First-principles data

r2SCAN with the gap of VASP's LAK, with independent particles run on Gd2ZnAs2O in R-3m, gap: own, wavelength: 248, period: 100, width: 30, height: 150 finished: n (film, λ = 248 nm) = 2.32, film extinction coefficient at 248 nm = 1.92
r2SCAN with the gap of G0W0 from r2SCAN, with independent particles run on YWB4 in Pbam, gap: G0W0, wavelength: 248, period: 100, width: 30, height: 150 finished: n (film, λ = 248 nm) = 2.65, film extinction coefficient at 248 nm = 2.03